Within harmonic transition-state theory on RPBE//rev-vdW-DF2, the surface dissociation step CH₃CNHCH* + * → CH₃CNCH* + H* on Co/Si-terminated CoSi₂(110) is found to have a log10 of the forward rate constant in s⁻¹ (200 °C) of 1.6, a log10 of the forward rate constant in s⁻¹ (300 °C) of 3.7, a log10 of the forward rate constant in s⁻¹ (400 °C) of 5.2 and a log10 of the backward rate constant in s⁻¹ (300 °C, per site at unit coverages) of 2.6. CH₃OH/Rh(111) with 1.9 EtCp nm⁻² preadsorbed (surface cell area 1.57 nm²) was studied in RPBE//rev-vdW-DF2 (remark: the same calculation in rev-vdW-DF2 missed its lab check on clean surfaces), where its adsorption energy (negative if bound) equals 0.02 eV.